DFT results

crystal	symmetry	functional	result
Co2Ir	Immm	r²SCAN	Im ε_inter at ħω = 0.5 eV 75; Im ε_inter at ħω = 0.75 eV 56; Im ε_inter at ħω = 1 eV 40; Im ε_inter at ħω = 1.25 eV 37; Im ε_inter at ħω = 1.5 eV 34; Im ε_inter at ħω = 2 eV 27
SnSiP	No. 63	r2SCAN+rVV10	Im ε_inter at ħω = 3 eV 19; Im ε_inter at ħω = 5 eV 12
zinc-blende CoN	-	r²SCAN	Im ε_inter at ħω = 0.5 eV 72; Im ε_inter at ħω = 0.75 eV 51; Im ε_inter at ħω = 1 eV 40; Im ε_inter at ħω = 1.25 eV 46; Im ε_inter at ħω = 1.5 eV 46; Im ε_inter at ħω = 2 eV 24
CaRh3Zn2	P6/mmm	r²SCAN	Im ε_inter at ħω = 3 eV 6.7; Im ε_inter at ħω = 5 eV 5.8
La4AuSeS2	P2/m	r2SCAN+rVV10	Im ε_inter at ħω = 0.5 eV 44; Im ε_inter at ħω = 0.75 eV 32; Im ε_inter at ħω = 1 eV 29; Im ε_inter at ħω = 1.25 eV 20; Im ε_inter at ħω = 1.5 eV 13; Im ε_inter at ħω = 2 eV 4.3
Ru3Ir5	I-4m2	r²SCAN	Im ε_inter at ħω = 3 eV 21; Im ε_inter at ħω = 5 eV 5.7
YPdGe₃	No. 10	r²SCAN	Im ε_inter at ħω = 0.5 eV 48; Im ε_inter at ħω = 0.75 eV 39; Im ε_inter at ħω = 1 eV 32; Im ε_inter at ħω = 1.25 eV 23; Im ε_inter at ħω = 1.5 eV 20; Im ε_inter at ħω = 2 eV 20
Zr₄IrPd	No. 124	r²SCAN	Im ε_inter at ħω = 0.5 eV 121; Im ε_inter at ħω = 0.75 eV 74; Im ε_inter at ħω = 1 eV 48; Im ε_inter at ħω = 1.25 eV 40; Im ε_inter at ħω = 1.5 eV 30; Im ε_inter at ħω = 2 eV 23